First-principles data

[DFT (r2SCAN)] TiNiSi-type LaPtSn (space group Pnma): 5s orbital population per Sn atom (occupied states) = 1.4, centroid of the occupied Sn 5s PDOS (EF = 0) = -7.59 eV, 5p orbital population per Sn atom (occupied states) = 2.8, centroid of the occupied Sn 5p PDOS (EF = 0) = -2.64 eV
[DFT (r2SCAN)] CaMgAl3 (space group I-4m2): calcium electric field gradient (Vzz) = 1.11 ×10²¹ V/m², asymmetry parameter η of the Ca EFG tensor = 0.00, magnitude of the Ca quadrupole coupling constant = 1.10 MHz, maximum calcium nuclear quadrupole resonance (NQR) frequency = 0.235 MHz, magnesium electric field gradient (Vzz) = -0.88 ×10²¹ V/m², asymmetry parameter η of the Mg EFG tensor = 0.00
[DFT (r2SCAN)] rhombohedral K3Tl3CdF8 (space group R-3m): potassium electric field gradient (Vzz) = 2.00 ×10²¹ V/m², asymmetry parameter η of the K EFG tensor = 0.50, magnitude of the K quadrupole coupling constant = 2.92 MHz, maximum potassium nuclear quadrupole resonance (NQR) frequency = 1.52 MHz, thallium electric field gradient (Vzz) = 7.99 ×10²¹ V/m², asymmetry parameter η of the Tl EFG tensor = 0.64
[DFT (r2SCAN)] monoclinic La4CO2S (space group P2/m): mean atomic volume = 20.1 Å³ per atom